{"compound": "K2Zn(H2P2O7)2·2H2O", "space_group": "No. 2", "method": "r²SCAN", "electrons per atom (filled shells, K 3p)": 6.0, "band centre from the valence band top (filled shells, K 3p) [eV]": -10.80, "electrons per atom (filled shells, Zn 3d)": 10, "band centre from the valence band top (filled shells, Zn 3d) [eV]": -3.05, "electrons per atom (filled shells, H 1s)": 0.4, "band centre from the valence band top (filled shells, H 1s) [eV]": -6.89}
{"compound": "Ti2O(PO4)2·2H2O", "space_group": "No. 2", "method": "r2SCAN shifted to the HSE06 gap", "refractive index at 589 nm (at 42° from c)": 1.77, "refractive index at 589 nm (at 46° from a)": 1.84, "refractive index at 589 nm (at 13° from b)": 1.88}
{"compound": "K2UNp2S6", "space_group": "C2/m", "method": "r2SCAN+rVV10", "mean electron effective mass [m_e]": 2.80}
{"compound": "Sr3PdCu", "space_group": "No. 11", "method": "r²SCAN", "elastic constant (C11) [GPa]": 52.7, "elastic constant (C12) [GPa]": 13.5, "elastic constant (C13) [GPa]": 10.1, "elastic constant (C22) [GPa]": 46.2, "elastic constant (C23) [GPa]": 18.2, "elastic constant (C33) [GPa]": 34.9}